MgSnF$_{6}$ (R$\bar{3}$) | DFT-r2SCAN | one-dimensional rms displacement of Mg atoms at 298 K 0.088 angstrom | one-dimensional rms displacement of Sn atoms at 298 K 0.079 angstrom | one-dimensional rms displacement of F atoms at 298 K 0.116 angstrom